Crystal  Space group  Case  Functional  Remark  Result
reaction MoO(CH$_3$)Cl$_2$* + H* → MoOCl$_2$* + CH$_4$* on the Mo(110) surface  -  -  rev-vdW-DF2  this method missed its lab check; a bond is so stretched that an adsorbate may be little more than its pieces; a lower path, on which other bonds change too, may exist; the barrier may be far too high, as the path may not begin at the reactant's lowest pose; further bonds break past the saddle  activation energy relative to the separately adsorbed reactants 1.59 eV
BaSnO$_3$ with the perovskite structure  -  stress-free, space group Pm-3m  r2SCAN+rVV10  not checked against measurements  mean distance between barium and its coordinating neighbours 2.914 Å; shortest Ba bond length 2.914 Å; effective number of nearest neighbors around Ba 12.0; largest barium shift from the ideal position 0.00 Å; mean distance between tin and its coordinating neighbours 2.060 Å; shortest Sn bond length 2.060 Å
dissociation of CH$_2$Cl into CHCl and H in the gas phase  -  -  PBE0-D3(BJ)//ωB97X-D3(BJ)  not checked against measurements; a ground state's spin is unsure  bond cleavage energy at 0 K 4.50 eV
In$_2$O$_3$ in the amorphous state  -  reaction In-O + H2O → In-OH + H-O of one molecule with one In-O bond, at one 2.07 Å bond selected for low transition-state and product energies, attacked In coordinated by 5 O, leaving O by 3 In, In–O–In angles of 90° and 143° to the breaking bond  rev-vdW-DF2 on r2SCAN+rVV10 geometries  barely checked against measurements; a learned potential made the glass; other bonds change too; probably about 0.2 eV too low, to judge by coupled cluster on molecules; the search is unsure in glasses with a metal; includes the molecule's move from another atom, where it may react more easily; the attacked bond doesn't fully break; a higher saddle may lie on the way  transition-state energy above the molecule's lowest state beside the bond 0.14 eV
orthorhombic lead(II) zirconate  -  Cd dopant on a Pb site, at the 4h position with 8 O nearest neighbours, average bond length 2.73 Å  r2SCAN meta-GGA  this charge state isn't settled  net atomic charge of Cd from Bader analysis, defect charge state 0 1.30 e; net atomic charge of Cd from Bader analysis, defect charge state -2 0.16 e
InGaZnO$_4$ in the amorphous state  -  O atom (bonded to 2 In and 1 Ga; 3.44 Å from the defect) at an O vacancy (charge +2; the missing O was bonded to 2 Ga and 1 Zn; nearest metals Ga at 1.6 Å, Zn at 1.9 Å, Zn at 2.5 Å, Ga at 2.8 Å and Zn at 3.1 Å)  HSE06 on r2SCAN geometries  such values missed their lab check; a learned potential made the glass; includes a lasting rearrangement of the glass; the sign means little, as η is near 1  ¹⁷O quadrupole coupling constant (C_Q) 3.90 MHz
low quartz (silicon(IV) oxide)  -  C dopant on an O site, net charge +2 e  r2SCAN meta-GGA  -  O Bader charge (one atom, 3.2 Å from the defect center) -1.61 e; Si Bader charge (one atom, 3.3 Å from the defect center) 3.22 e; O Bader charge (one atom, 3.4 Å from the defect center) -1.59 e; Si Bader charge (one atom, 3.4 Å from the defect center) 3.22 e; O Bader charge (one atom, 3.5 Å from the defect center) -1.61 e; ⟨q$_{Bader}$⟩ over 2 O atoms at 3.8 Å from the defect centre -1.60 e
gas-phase EI fragmentation pathway Hf(GeH$_3$)Cl$_3$ + e⁻ → Hf(GeH$_3$)Cl$_2$ + Cl⁺ + 2e⁻  -  -  r2SCAN-D4//ωB97X-D3(BJ)  not checked against measurements  thermochemical threshold E$_{th}$(0 K) 18.48 eV
SiH2(NEt2)2 adsorbed on hydroxylated rutile SnO2(110), with 4.7 terminal OH and 4.7 bridging OH per nm²  -  associative (non-dissociative) adsorption at 0.58 nm⁻²  r2SCAN+rVV10  the gap nearly closes, so it's sensitive to the cell and method; at best metastable, as a reacted form is lower in r2SCAN+rVV10  adsorbate charge state from Bader charge analysis (net charge, electron gain negative) 0.07 e; change in vacuum level on adsorption -0.12 eV
the reactant complex of the gas-phase reaction HfCl4 + SiH(OSiH3)3 → HfHCl3 + SiCl(OSiH3)3  -  singlet; second reactant: a molecular model of a hydride; surface modeled: silica  ωB97X-D3(BJ)  -  entropy change from the isolated reactants at 298 K and 1 bar -189.0 J/(mol K); bond length d_Hf–O of the additional bond between the two reacting species 2.30 Å; Mayer bond order of the additional Hf–O bond between the two reactants 0.30; sum of Hirshfeld charges on the atoms of the first reactant -0.08 e
the reaction SiCl3CH3* → CH3* + SiCl3* on Si-terminated MnP-type RhSi(011) (axes b < a < c)  -  -  harmonic transition-state theory on r2SCAN+rVV10//rev-vdW-DF2  the same calculation in rev-vdW-DF2 missed its lab check on barriers; a structure isn't fully relaxed  log₁₀ of the forward rate constant k$_f$ (s⁻¹) at 200 °C -7.6; log₁₀ of the forward rate constant k$_f$ (s⁻¹) at 300 °C -3.9; log₁₀ of the forward rate constant k$_f$ (s⁻¹) at 400 °C -1.4; log10(k$_{rev}$/s⁻¹) at 300 °C, per site at unit coverages -12.7; log10 of the probability of reaction per surface impingement from the gas at 300 °C -15.7
C2H2 adsorbed on Al-terminated Al3Ti(110)  -  -  RPBE//rev-vdW-DF2  the same calculation in rev-vdW-DF2 missed its lab check on binding energies  ΔG$_{ads}$ (harmonic approximation, 200 °C, 10 Pa) -0.25 eV; ΔG$_{ads}$ (harmonic approximation, 300 °C, 10 Pa) 0.01 eV; ΔG$_{ads}$ (harmonic approximation, 400 °C, 10 Pa) 0.27 eV
pristine Si–Co–Si trilayer-terminated CoSi$_2$(111)  -  H2 adsorbed, supercell area 1.10 nm², p$_{gas}$ = 10 Pa  transition-state theory on rev-vdW-DF2//r2SCAN+rVV10  not checked against measurements  log10 of the equilibrium site occupancy (fraction of sites) by the intact molecule at 250 °C, neglecting reactions -6.0
a-SiO$_2$ with OH:Si = 1:6 (Si$_{36}$O$_{75}$H$_6$ cell)  -  one triplet O2 molecule, lowest-energy site in one cell, centered 2.93 Å from the nearest atom of the pristine glass, shortest contact O–H 2.77 Å  rev-vdW-DF2 on r2SCAN+rVV10 geometries  not checked against measurements; the glass is a bond-switching model; the search can miss sites where the gas takes an electron or reacts  insertion energy (from the gas phase, negative when bound) -0.19 eV
orthorhombic CaPPt  #26  geometry optimized at the r²SCAN level, axis convention a < c < b  PBEsol + Boltzmann transport with a constant relaxation time  the same calculation in r2SCAN missed its lab check on Hall coefficients for a constant mean free path; it has a gap, or nearly one, in some functional, so may be no metal; a component's sign depends on the scattering that is assumed; so anisotropic that a polycrystal's value can lie far from the mean  low-field ordinary Hall constant at 295 K for a field applied along the a direction (positive if hole-like) 95.3 ×10⁻¹⁰ m³/C; ordinary low-field Hall coefficient R$_H$ for B ∥ b at 295 K (negative for electrons) 66.3 ×10⁻¹⁰ m³/C; ordinary Hall resistivity per unit field ρ$_H$/B at 295 K for weak B along c (negative for electron-like conduction) -12.7 ×10⁻¹⁰ m³/C; directional mean of the ordinary Hall coefficient for ω$_{cτ}$ ≪ 1 at 295 K (R$_H$ < 0 for electrons) 49.6 ×10⁻¹⁰ m³/C
2 QL α-In$_2$Se$_3$ film (AcBbA BcCaB from bottom to top, four-coordinate sides face to face)  -  anion positions in capital letters, lowest atomic plane first  rev-vdW-DF2  not checked against measurements; a layer's own planes slip at some shifts, so it may keep its form only by symmetry; sensitive to the choice of valence shells  distance from the top atomic plane of the lower layer to the bottom atomic plane of the upper layer 3.038 Å
gaseous Mg(NH2)2⁻  -  doublet, anion of: diamidomagnesium  ωB97X-D3(BJ)  -  centre-to-ligand Mg–N distance 1.956 Å; ∠N–Mg–N 126 °
single gas-phase pair of neutral He and La atoms  -  ΔE = E$_{pair}$ − ΣE_atom, lowest electronic state identified  scalar-relativistic CCSD(T)  not checked against measurements  potential energy of interaction with the atoms 0.1 Å apart 7567.6 eV; potential energy of interaction with the atoms 0.125 Å apart 5247.3 eV; potential energy of interaction with the atoms 0.15 Å apart 3847.7 eV; potential energy of interaction with the atoms 0.2 Å apart 2284.5 eV; potential energy of interaction with the atoms 0.25 Å apart 1450.2 eV; potential energy of interaction with the atoms 0.3 Å apart 965.0 eV
Sr-substituted rocksalt MgO (1 Sr_Mg per 16-f.u. cell)  -  stress-free, space group Im-3m  r2SCAN+rVV10  not checked against measurements  mean distance between magnesium and its coordinating neighbours 2.118 Å; shortest Mg bond length 1.966 Å; effective number of nearest neighbors around Mg 5.9; largest magnesium shift from the ideal position 0.06 Å; mean distance between strontium and its coordinating neighbours 2.304 Å; shortest Sr bond length 2.304 Å
one K atom on a free-standing 1H-WS$_2$ sheet missing one complete WS_6 trigonal prism  -  adatom binding site, substrate supercell of 74 atoms  r2SCAN+rVV10  -  ε$_{HOMO}$ relative to E$_{vac}$ on the atom's side -5.20 eV; lowest unoccupied molecular orbital (LUMO) energy with respect to the vacuum on the atom's side of the sheet -4.94 eV
the reaction AlCl* + H* → Al* + HCl* on Al/Sc-terminated Al3Sc(111)  -  -  RPBE//rev-vdW-DF2  only an estimate, as no saddle converged; the top lies below the separated reactants or products  activation energy relative to the separately adsorbed reactants 1.83 eV
β-Si$_3$N$_4$(0001) surface with 6.0 NH$_2$/nm² and 6.0 NH/nm²  -  reaction Ru(chd)(CO)3 → Ru(chd)(CO)2* + CO (neutral ligand's displacement; chd = 1,3-cyclohexadiene), cell cross-section 1.50 nm² parallel to the surface  r2SCAN+rVV10  -  net Bader charge of the reacting N atom at the saddle point -1.55 e; net Bader charge of the reacting Ru atom at the saddle point 0.84 e; net Bader charge of the reacting C atom at the saddle point 1.08 e
amorphous In-Ga-Zn-O (In:Ga:Zn = 1:4:1)  -  O atom (neighbours Ga at 1.85 Å (which has 4 O), Ga at 1.87 Å (4 O), Zn at 1.97 Å (5 O); 2.51 Å from the defect) at interstitial H (charge -1; as H on metal; nearest metals Ga at 1.6 Å, Zn at 2.5 Å, Ga at 2.7 Å, In at 2.9 Å and In at 3.3 Å)  LAK on r2SCAN geometries  such values missed their lab check; a learned potential made the glass; usually not the lowest form at this charge  ¹⁷O quadrupole coupling constant (C_Q) 5.29 MHz; electric field gradient asymmetry parameter 0.37
Si(001)-(2×1):Cl with rebonded SB steps  -  reaction GeH4(g) + Cl* → GeH3* + HCl(g) (exchange with a surface group; the two bonds swap partners) at a surface Si atom that is rebonded to a step, cell cross-section 4.73 nm² parallel to the surface  transition-state theory on ωB97M-V//r2SCAN+rVV10 with a CCSD(T) cluster correction  not checked against measurements  common logarithm of the barrier-crossing frequency per free site, in s⁻¹, from the gas at 1 Torr and 400 °C -9.3; common logarithm of the barrier-crossing frequency per free site, in s⁻¹, from the gas at 1 Torr and 600 °C -6.3; common logarithm of the barrier-crossing frequency per free site, in s⁻¹, from the gas at 1 Torr and 800 °C -4.4; common logarithm of the barrier-crossing frequency per free site, in s⁻¹, from the gas at 1 Torr and 1000 °C -3.0; log10[k(400 °C)/s⁻¹], starting from the adsorbed state -1.8; log10[k(600 °C)/s⁻¹], starting from the adsorbed state 1.5